Computed values

| formula | space group | system | method | remark | result |
|---|---|---|---|---|---|
| Nb4C2SeSTe2 | Cm | +0.5% biaxial strain in the (100) plane | HSE06+D3(BJ) | - | calculated E_g 0.00 eV |
| CaAg2In | No. 225 | at 3 GPa | r2SCAN | without LO-TO splitting | top zone-centre optical mode 212 cm^-1 |
| Ta2ZrC3 | No. 129 | - | r2SCAN | - | D_calc 11.57 g/cm3; mean nearest-neighbour (NN) spacing 2.222 Å; unit-cell edge length a 3.214 Å; c-axis length 13.59 Å; mean distance d_avg of the 6 nearest atoms from the Zr site 2.301 Å |
| Ta3NbW2C3 | No. 156 | - | TM | - | E_f -0.47 eV per atom |
| ordered TaAs0.4P0.6 | No. 187 | - | N12 | - | mean atomic volume 15.6 Å³/atom |
| GaGeIO6 | No. 149 | - | r2SCAN | doubtful | average electron effective mass 0.85 m_e |
| RbBiSTe | No. 160 | - | AFQMC | - | cohesive energy of the solid 2.999 eV per atom |
| Ba2Y2Li3Ag | I4mm | - | r2SCAN | - | E_f 0.03 eV per atom |
| La2PdCu | No. 123 | - | MACE-MPA-0 (machine-learned potential) | - | B_0 53 GPa |
| Li2AcInSe3S | Cm | - | r2SCAN | without LO-TO splitting | top zone-centre optical mode 358 cm^-1 |
| WNbGeSi3 | P4/mmm | - | PBEsol | - | C33 438.5 GPa; C44 196.3 GPa; Hill-averaged Poisson ratio 0.179; isotropic aggregate V_P 7.002 km s⁻¹; polycrystalline shear wave velocity 4.379 km s⁻¹; θ_D from the mean sound velocity 592.5 K |
| Zr2As | No. 139 | - | HSE06 | - | frequency of the lowest Γ-point optical mode (negative values denote imaginary frequencies) 102.5 cm^-1 |
| TaAsO5 | No. 129 | - | vdW-DF2 | - | average electron effective mass 0.51 m_e |
| VTaCSe2 | P3m1 | +0.75% biaxial strain in the (11-20) plane | rVV10 | - | mean atomic volume 16.9 Å³/atom |
| Cd5Sn3Se8 | R-3m | - | LDA (VWN) | - | DOS within ~0.4 eV of E_F 0.159 states/eV per atom |
| SrInClBr2 | P21/m | +2.4% biaxial strain in the (001) plane | r2SCAN | - | mean atomic volume 35.3 Å³/atom |